Calculations on interstitial C at the asymmetric 35.4° grain boundary (1 -4 1)/(-11 -4 5) (Σ27) in bcc W (site ranked 55 of 77 from the most stable by a learned potential, 0.78 solute atoms per nm²) with RPBE (remark: not checked against measurements; may depend on the cell's size) yield a segregation energy E<sub>seg</sub>, referenced to the lowest-energy site in bulk W (negative means segregation is favorable) of -0.78 eV.